Within PBEsol ΔSCF on r2SCAN geometries, B on In's site next to interstitial H in zinc-blende InP (F-43m) (charge -1, atom: B with 1 H at 1.21 Å and 3 P at 2.05 Å, part of the defect) (remark: such values missed their lab check, which had only other elements; one k-point can split like atoms by about 0.3 eV) is found to have a B 1s core-level shift with respect to B_In in the 0 charge state of -1.19 eV.